According to rev-vdW-DF2, the reaction CH3C(C)CHC(C)CH3* → CH3C(C)CH* + CH3CC* on Ru(0001) (remark: not checked against measurements) has a ΔE_rxn (species adsorbed separately) of 0.49 eV.

According to B2GP-PLYP-D3(BJ)//ωB97X-D3(BJ), the gas-phase dissociation Hf(MeCp)(NMe2) → Hf(MeCp) + NMe2 (remark: not checked against measurements; a ground state's spin is unsure; spin-contaminated) has a D_0 of 3.98 eV.

According to DFT (LDA), rutile-phase TiO2 ((111) film strained 50% of the way to the lattice of SnO2, space group Cc, the ideal rutile cell's axes a ≤ b) (remark: not checked against measurements) has a lattice constant a of 4.628 angstrom, a unit cell parameter b of 4.628 angstrom, a c-axis length of 2.923 angstrom, a volume per formula unit of 31.26 Å3 and a maximum absolute deviation of the lattice angles α, β, γ from 90° of 1.9 degrees.

At the LAK on r²SCAN geometries level, an O atom (bonded to 1 In, 1 Ga and 1 Zn at 1.79 to 2.15 Å) in amorphous InGaZnO4 of low density (5.24 g/cm³) (defect-free, quenched sample 6) (remark: such values missed their lab check; a learned potential made the glass) shows an oxygen-17 quadrupolar coupling C_Q of 3.63 MHz.

According to r²SCAN+rVV10, a free-standing Hf0.5Zr0.5O2 slab (parent phase: monoclinic P21/c, orientation: (-111), cation layers: 5) (Hf and Zr ordered on alternate planes, 4 peroxide-forming O added to each side of the 44 Å² slab cell) (remark: not checked against measurements) has a mean bond length of peroxide O bound to 2 cations (at the face with the lower vacuum level) of 2.17 Å, a mean Bader charge of peroxide O bound to 2 cations (at the face with the lower vacuum level) of -0.64 e, a mean bond length of peroxide O bound to 3 cations (at the face with the lower vacuum level) of 2.22 Å and a mean Bader charge of peroxide O bound to 3 cations (at the face with the lower vacuum level) of -0.73 e.

According to rev-vdW-DF2 on r²SCAN+rVV10 geometries, the reaction Al-N + NH3 → Al-NH2 + H-N of one molecule with one Al-N bond in glassy AlN (for one 1.84 Å bond chosen as representative, with 4 N around the Al under attack and 4 Al around the leaving N, at 85°, 126° and 129° to the bond) (remark: not checked against measurements; a learned potential made the glass; other bonds change too; the search is unsure in glasses with a metal; includes a lasting rearrangement of the glass) has an energy of the molecular precursor state relative to the gas-phase molecule plus the empty glass of 2.48 eV.

At the r²SCAN+rVV10 level, polar orthorhombic (Pca21) HfO2 with Be on 9.38% of the cation sites and compensating vacancies on 4.69% of the O sites (stress-free, one quasi-random Hf29Be3O61 cell, single domain, axis 1 the long one and 3 along the polarization as counted from fluorite) (remark: not checked against measurements; the polar phase is strongly distorted; a more distorted form of the stress-free polar phase is lower) shows a piezoelectric strain coefficient d33 of -1.1 pm/V, a piezoelectric strain coefficient d31 of -1.0 pm/V, a piezoelectric strain coefficient d32 of -1.8 pm/V, a piezoelectric strain coefficient d15 of 0.8 pm/V, a piezoelectric strain coefficient d24 of 9.3 pm/V and an effective d33,f of a film clamped by its substrate, along c of -1.98 pm/V.

At the DD-r²SCAN level, a P substitutional on O in alpha-quartz silicon dioxide (spin-polarized, total moment 0 μB at charge state +5 and 1 μB at charge state +4) (remark: it has rearranged away from the named sites; an unsure charge correction) shows a (5+/4+) defect level above the top of the valence band of 2.72 eV and a (5+/4+) defect level below the bottom of the conduction band of 7.86 eV.

At the PBEsol ΔSCF on r²SCAN+rVV10 geometries level, a C atom (bonded to 3 H and Zn; one of 2 alike) of intact adsorbed ZnMe2 on hydroxylated (0001) surface of α-Al2O3 with a bridging OH density of 15.3 nm⁻² (adsorbed at an areal density of 0.73/nm²) (remark: not checked against measurements) shows a core-level C 1s binding-energy shift (relative to C bonded to 3 H and Zn in gaseous ZnMe2) of -1.64 eV.

At the DFT-r2SCAN level, the F_O defect in a-In-Ga-O (In/Ga = 1/5) (q = +1, Ga–F–Ga bridging fluoride, bond lengths 1.86 and 2.11 Å) (remark: a learned potential made the glass) shows a highest harmonic LVM wavenumber of the defect in a rigid host of 458 cm-1 and a Bader charge on that F atom of -0.78 e.

According to DFT-r2SCAN, the Σ15 (5-12)[11-2] symmetric tilt grain boundary in fcc Au (remark: this method missed its lab check) has a grain boundary formation energy of 0.418 J/m² and an interfacial excess volume per unit area of 0.31 angstrom.

At the r²SCAN+rVV10 level, cluster of 3 W atoms on Cu(111) (minimum-energy surface-parallel geometry) shows a shortest intracluster W–W distance of 2.35 angstrom, a shortest distance to a surface Cu atom of 2.50 angstrom, a Σq_Bader over the cluster atoms of 0.66 e, a net Hirshfeld spin moment of the cluster of 0.0 μB and an energy to detach the cluster from the support with its shape held frozen (positive if bound) of 8.20 eV.

According to DD-PBE0 on HSE06 geometries, Ti on Si's site next to a vacancy of C in 4H-SiC (P63mc) (4H polytype, charge -1, spin 1/2, on the hexagonal site of C and the quasi-cubic site of Si, about Cs symmetry, nucleus: Ti with 3 C at 2.07 to 2.19 Å and 1 Si at 2.63 Å, part of the defect and with the most spin) (remark: transition-metal guests' couplings missed their lab check; the orbital term is left out, and may be large) has an A_dip(⁴⁷Ti) (A∥ = A_iso + 2A_dip) of -8.43 MHz.

According to DFT-r2SCAN, niobium mononitride (#225) (under uniaxial tension along [110], all other stress components relaxed) (remark: in r2SCAN the structure is unstable, or nearly so, even before it's strained) has a transverse strain perpendicular to the loading direction and to [001] at 1% tensile strain of -0.7 %, a transverse strain perpendicular to the loading direction and to [001] at 2.5% tensile strain of -1.6 %, a transverse strain perpendicular to the loading direction and to [001] at 5% tensile strain of -3.1 %, a transverse strain perpendicular to the loading direction and to [001] at 6.2% tensile strain of -3.8 %, a transverse strain perpendicular to the loading direction and to [001] at 6.6% tensile strain of -4.1 % and a transverse strain perpendicular to the loading direction and to [001] at 6.9% tensile strain of -4.3 %.

According to DFT-PBEsol, scandium-doped wurtzite AlN (16.7% of cation sites) (fully relaxed, single Al40Sc8N48 SQS, single domain) has an e33 of 2.08 C m⁻², an e31 of -0.72 C m⁻², an e15 of -0.30 C m⁻² and an e31,f piezoelectric coefficient of a substrate-clamped film of -1.70 C m⁻².

According to ωB97X-D3(BJ), gaseous CrO⁺ (quartet, cation of: chromium monoxide) has a ZPE of 0.059 eV and a harmonic wavenumber (ωe) of 952 cm-1.